Calculated properties

* surface-bound SiFN(CH3)2 on silicon-terminated Mo3Si(110): optB88-vdW//rev-vdW-DF2 (remark: the same calculation in rev-vdW-DF2 missed its lab check) formation energy (against CH4(g), NH3(g), SiH4(g), HF(g) and H2(g)) -1.14 eV
* atomic O adsorbed on Ir(111) precovered with 7.4 O per nm², 1.61 nm² cell: r²SCAN+rVV10//rev-vdW-DF2 (remark: the same calculation in rev-vdW-DF2 missed its lab check on clean surfaces) formation energy (against H2O(g) and H2(g)) 1.12 eV
* BCl_ads on molybdenum (321): optB88-vdW//rev-vdW-DF2 (remark: the same calculation in rev-vdW-DF2 missed its lab check; some starts fell apart, so it may be short-lived) formation energy (against BH3(g), HCl(g) and H2(g)) -2.85 eV
* CH2NH2_ads on ruthenium (10-11): rev-vdW-DF2 (remark: this method missed its lab check) formation energy (against CH4(g), NH3(g) and H2(g)) -0.11 eV
* F interstitial in amorphous InGaZnO4 (cooling rate 270 K/ps), site occupied as fluoride at defect charge -1, F lying 2.17 and 2.17 Å from two In cations and 2.27 Å from one Zn, electron chemical potential at the CBM, ½F2 reference state: r2SCAN (remark: a learned potential made the glass; not checked against measurements; one site in one model) formation energy (charge -1) -3.17 eV
* substitutional chlorine impurity (Cl_O) in an amorphous oxide of In and Zn in the atomic ratio 1:3, substituting for O that had Zn neighbors at 1.98, 2.03 and 2.04 Å and one In at 2.06 Å, Fermi energy at the conduction band edge, with respect to ½Cl2 and ½O2: DD-PBE0 (remark: a learned potential made the glass; not checked against measurements; one site in one model) formation energy (charge +1) 1.94 eV
* atomic N adsorbed on Rh(111) precovered with 2.0 CN per nm², 1.01 nm² cell: RPBE//rev-vdW-DF2 (remark: the same calculation in rev-vdW-DF2 missed its lab check on clean surfaces) formation energy (against NH3(g) and H2(g)) 0.83 eV, change in adsorption energy from the clean surface (positive if weaker) 0.06 eV
* an interstitial N2 molecule in amorphous In-Ga-Zn oxide (In:Ga:Zn = 1:1:2), at a site beside a void where it rests at charge 0 as an N2 molecule, with N bonded to no metal, and N bonded to no metal, Fermi level at the conduction band minimum, against N2 gas: r2SCAN (remark: a learned potential made the glass; not checked against measurements; without dispersion; one site in one model) formation energy (charge 0) 0.77 eV